According to vdW-DF-C09, K₂RuCl₄Br₂ [I4/mmm] has a DOS within ~0.2 eV of EF of 0.609 states/eV per atom, a spin polarization around the Fermi energy of -99.44 % and a largest on-site spin moment of 1.339 μB.
At the PBEsol+SOC level, the (1 1 0) surface plane of intermetallic CoPt₄ [I4/m] (4.3 Å thick layer) shows a DOS within ~0.2 eV of EF of 1.748 states/eV per atom, a largest on-site spin moment of 1.949 μB and a magnitude of the largest atomic orbital magnetic moment of 0.096 μB.
At the r2SCAN+SOC level, the (1 0 0) surface plane of intermetallic VMo₈ [I4/mmm] (9.3 Å thick layer) shows a DOS within ~0.2 eV of EF of 0.843 states/eV per atom.
At the HSE level, the (1 1 0) surface plane of Zr₄CN [I4₁md] (5.4 Å thick layer) shows a DOS within ~0.2 eV of EF of 0.545 states/eV per atom.